First-principles data

## In$_{2}$GaN$_{3}$ in #164, ε$_{biax}$ = +2.25% in the (10-10) plane
PBEsol+SOC results
computed E$_{g}$ (direct): 0.479 eV